compound & space group & case & method & remark & surface energy [J/m2] \\
\hline
AgCu9Be5Si5Te20 & I-4 & (111) surface plane & r2SCAN+rVV10 & may be polar & 0.61 \\
ScTi6Ru7 & R-3 & (10-10) surface plane & r2SCAN & - & 2.77 \\
thiospinel CuIr2S4 & Fd-3m & (110) surface plane & r2SCAN+rVV10 & - & 1.29 \\
La6IrGa2 & P-62m & (21-30) surface plane & PBEsol & - & 0.92 \\
Hf2N & I4_1/amd & (100) surface plane & r2SCAN & - & 1.93 \\
Pd9Ge2Si2Te4 & Cm & (001) surface plane & r2SCAN & - & 0.07 \\
(CO2)(TeF6) & P-1 & (111) surface & r2SCAN+rVV10 & - & 0.11 \\
Ca8Mn15CoP16 & P1 & (11-1) surface plane & r2SCAN & - & 1.05 \\